First-principles data

Formula & Symmetry & Case & Functional & Remark & Result \\
\hline
orthorhombic ordered In$_{0.5}$Ga$_{0.5}$As$_{0.5}$Sb$_{0.5}$ & #25 & +3% biaxial strain in the (001) plane & PBEsol+D3(BJ) & - & lowest optical-branch frequency at the BZ center (negative for an imaginary mode) 45.24 cm^-1 \\
Cu2AgIn & F-43m & - & r2SCAN & - & lowest optical-branch frequency at the BZ center (negative for an imaginary mode) 111.0 cm^-1 \\
fluorite-type CoSi$_{2}$ & #225 & +2.4% biaxial strain in the (001) plane, other dimensions held & GFN1-xTB (tight binding) & - & lowest optical-branch frequency at the BZ center (negative for an imaginary mode) 250.6 cm^-1 \\
BaTi3O6 & P4/mmm & - & MACE-MPA-0 (machine-learned potential) & - & lowest optical-branch frequency at the BZ center (negative for an imaginary mode) -186.3 cm^-1 \\
Sb2Te3 & - & sheet & PBE & - & lowest optical-branch frequency at the BZ center (negative for an imaginary mode) 44.39 cm^-1 \\
orthorhombic ordered Ga$_{0.5}$Al$_{0.5}$P$_{0.5}$Sb$_{0.5}$ & #25 & - & PBEsol & - & lowest optical-branch frequency at the BZ center (negative for an imaginary mode) 72.99 cm^-1 \\
tetragonal MnLaYO$_{4}$ & #107 & - & SevenNet-0 (machine-learned potential) & doubtful: it relaxed to a cell whose proportions differ from the given one's by over 8% & lowest optical-branch frequency at the BZ center (negative for an imaginary mode) -151.6 cm^-1 \\
orthorhombic HfSnO$_{4}$ & #65 & - & MS2 & - & lowest optical-branch frequency at the BZ center (negative for an imaginary mode) 119.1 cm^-1 \\
WNb3 & Pmma & - & PBEsol & - & lowest optical-branch frequency at the BZ center (negative for an imaginary mode) 85.06 cm^-1 \\
hexagonal ordered Si$_{0.5}$Ge$_{0.5}$ & #194 & - & GFN1-xTB (tight binding) & - & lowest optical-branch frequency at the BZ center (negative for an imaginary mode) 64.52 cm^-1 \\
tetragonal Ba$_{2}$ZrPbO$_{6}$ & #123 & - & PET-OMat-S (machine-learned potential) & - & lowest optical-branch frequency at the BZ center (negative for an imaginary mode) -40.58 cm^-1 \\
monoclinic ordered Cd$_{0.5}$Mg$_{0.5}$WO$_{4}$ & #3 & - & SevenNet-0 (machine-learned potential) & - & lowest optical-branch frequency at the BZ center (negative for an imaginary mode) 83.23 cm^-1 \\
monoclinic ordered Rb$_{0.5}$Na$_{0.5}$HO & #6 & -1% uniaxial strain along [001] & PBEsol & - & lowest optical-branch frequency at the BZ center (negative for an imaginary mode) -187.5 cm^-1; mean electronic dielectric constant ε$_{∞}$ 2.341 \\
Pb4SeS3 & Pm-3m & - & MACE-MPA-0 (machine-learned potential) & - & lowest optical-branch frequency at the BZ center (negative for an imaginary mode) -35.47 cm^-1 \\
rhombohedral ordered Rb$_{0.8}$Li$_{0.2}$F & #166 & - & SevenNet-0 (machine-learned potential) & - & lowest optical-branch frequency at the BZ center (negative for an imaginary mode) -248.9 cm^-1 \\
trigonal Cu$_{3}$In$_{2}$GaO$_{6}$ & #164 & - & MACE-MPA-0 (machine-learned potential) & - & lowest optical-branch frequency at the BZ center (negative for an imaginary mode) 31.86 cm^-1 \\
TiFe3Co2 & Cmmm & - & PET-OMat-S (machine-learned potential) & - & lowest optical-branch frequency at the BZ center (negative for an imaginary mode) 127.6 cm^-1 \\
orthorhombic LaYAl$_{2}$O$_{6}$ & #44 & - & MACE-MPA-0 (machine-learned potential) & - & lowest optical-branch frequency at the BZ center (negative for an imaginary mode) 49.89 cm^-1 \\
YSc2GaN4 & C2/m & - & MACE-MPA-0 (machine-learned potential) & - & lowest optical-branch frequency at the BZ center (negative for an imaginary mode) -175.5 cm^-1 \\
wurtzite CdS & P63mc & - & PBE & - & lowest optical-branch frequency at the BZ center (negative for an imaginary mode) 42.63 cm^-1 \\
rhombohedral ordered Ge$_{0.25}$Si$_{0.75}$ & #166 & - & PET-OMAD-S (machine-learned potential) & - & lowest optical-branch frequency at the BZ center (negative for an imaginary mode) -75.33 cm^-1 \\
tetragonal Au$_{9}$InSnSb & #99 & - & MACE-MPA-0 (machine-learned potential) & - & lowest optical-branch frequency at the BZ center (negative for an imaginary mode) 12.91 cm^-1 \\
hexagonal close-packed Ni & - & - & PBE & - & lowest optical-branch frequency at the BZ center (negative for an imaginary mode) 131.8 cm^-1 \\
orthorhombic NbW & #65 & - & MACE-MPA-0 (machine-learned potential) & - & lowest optical-branch frequency at the BZ center (negative for an imaginary mode) 156.9 cm^-1 \\